Simulation summary

formula; space group; functional; shear modulus [GPa]; elastic modulus [GPa]; transverse contraction ratio; ρ_calc [g/cm^3]; hydrostatic bulk modulus [GPa]; universal elastic anisotropy (A_U); lab value
La₃Mn₂Sb₃O₁₄; R3̄m; r²SCAN+U; 82.4; 212; 0.28; 6.29; 163; 0.04; -
La₂FeAl₄Ge₂; I4/mmm; r2SCAN; 56.5; 136; 0.21; 5.29; 77.4; 0.13; -
Mn₃O₂F₄; P4₂/mnm; r²SCAN+U; 40.0; 106; 0.33; 4.25; 97.6; 4.0; -
Sr₃Mn₂MoO₉; P3̄m1; r²SCAN+U; 85.7; 218; 0.27; 5.56; 157; 0.05; -
La₂Rh₃InGe₄; P4̄m2; r2SCAN; 37.2; 101; 0.36; 8.37; 119; 0.69; -
LaYAu₄; C2/m; r2SCAN; 20.3; 55.5; 0.37; 12.4; 50.2; 8.8; -
Ca₄SeS₃; P2/c; r2SCAN; 41.2; 100; 0.22; 2.92; 58.8; 0.25; -
Ti₃Cu₂In₂; Cmmm; r2SCAN; 57.8; 148; 0.28; 7.08; 112; 0.32; -
CuAuSeS3; P21/m; r2SCAN; 26.0; 65.0; 0.25; 5.93; 35.1; 2.3; -
Zr₄Rh₃Pt; Pm; r2SCAN; 40.6; 113; 0.38; 9.83; 156; 1.1; -
LaRhIrP₂; P4/nmm; r2SCAN; 76.7; 201; 0.31; 9.65; 174; 0.08; -
Sc₄Pd₃Al; P4/mmm; r2SCAN; 40.8; 108; 0.33; 5.97; 106; 0.53; -
KAu₄In₆; P6̄m2; r2SCAN; 21.5; 58.2; 0.35; 9.82; 64.9; 0.08; -
palmierite-type Ba₃V₂O₈; -; r2SCAN; 35.1; 91.7; 0.31; 5.16; 77.9; 0.29; density = 5.14 g/cm³
Mg₃IrZn₈; R3m; r2SCAN; 60.2; 150; 0.25; 7.30; 98.9; 0.07; -
Ba₂Mg₃F₁₀; C2/m; r2SCAN; 37.9; 97.9; 0.29; 4.51; 76.5; 0.36; -